Computed values

- Ni4Co15Fe (P4/mmm): r2SCAN meta-GGA volume 10.8 Å³ per atom
- AlIn2Sb3 (Cmmm): HSE06 hybrid DFT (remark: doubtful: it includes the strain energy of another functional's geometry) energy relative to the I4/mmm order 2.798 meV/atom
- Sn4S3Se (Amm2): r2SCAN+rVV10 formation energy -0.51 eV per atom
- GdCsO2 (P63/mmc), +4.5% biaxial strain in the (0001) plane: MACE-MPA-0+D3(BJ) (machine-learned potential) energy relative to the unstrained cell 43.00 meV/atom, mean in-plane stress, positive in tension 7.753 GPa
- YbCsBr3 (Pm-3m): r2SCAN meta-GGA bulk modulus 26 GPa
- PtNa2S2 (Immm), -0.8% uniaxial strain along [010]: HSE06 hybrid DFT longest distance from Pt to its first shell of neighbours 2.347 Å, mean transverse strain 0.133 %
- Cu2Cs4PSb (Amm2): WC (remark: doubtful: it includes the strain energy of another functional's geometry) formation energy -0.32 eV per atom
- TiWSe4 (P2/m): SG4 computed band gap 0.00 eV
- Sn2Zn2Se3Te (P4mm): r2SCAN meta-GGA formation energy -0.36 eV per atom
- Cd4Hg2S3Se3 (P3m1), -0.8% biaxial strain in the (0001) plane: HSE06 hybrid DFT lattice constant a 4.231 Å, lattice constant c 21.03 Å, density 6.030 g/cm³, mean distance to the nearest neighbour 2.582 Å, shortest distance from S to its first shell of neighbours 2.547 Å, longest distance from S to its first shell of neighbours 2.581 Å
- PtMn3 (Pm-3n): WC (remark: not the ground state) magnetic moment 0.39 μB per atom
- In4AuAg2 (C2/m): r2SCAN meta-GGA formation energy -0.10 eV per atom
- Zr3HfS6Se2 (R-3m): MACE-MPA-0+D3(BJ) (machine-learned potential) (remark: without LO-TO splitting) highest zone-center phonon 318 cm⁻¹
- RhPtW6 (P4/mmm): MS0 density of states within about 0.2 eV of the Fermi level 0.846 states/eV per atom
- W2Ba4SO7 (C2/m): DFT (PBEsol) formation energy -2.29 eV per atom
- Ni4Cu3Co (P4/mmm): PBEsol+DMFT largest lasting moment of a d shell in the paramagnet 1.125 μB, largest instantaneous moment of a d shell 1.694 μB, mass enhancement of the quasiparticles 2.389
- SnCuNi2 (Ama2), at 4 GPa: MS0 density of states within about 0.2 eV of the Fermi level 0.560 states/eV per atom
- NaPrRuH6 (F-43m): r2SCAN meta-GGA volume 10.3 Å³ per atom
- NiCo2Mo3 (P-6m2): DFT (PBEsol) density of states within about 0.2 eV of the Fermi level 1.056 states/eV per atom, spin polarisation near the Fermi level -9.41 %, largest spin moment on one atom 0.485 μB
- ZnNi2Co (P4/mmm): DFT (PBEsol) lattice constant a 2.519 Å, lattice constant c 6.894 Å, density 9.171 g/cm³, mean distance to the nearest neighbour 2.452 Å
- Ni2Mn (C2/m): DFT (PBEsol) formation energy -0.06 eV per atom
- SbPOCl8 (Pnma), at 1.5 GPa: N12-SX computed smallest direct gap 3.343 eV
- InLaCa2S4 (P2/m), +1.2% biaxial strain in the (001) plane: SCAN+rVV10 (remark: doubtful: the gap is so narrow that the bands may be crossed or inverted) computed band gap 0.12 eV
- CdMgCs4Si2 (C2/m): DFT (PBEsol) formation energy 0.01 eV per atom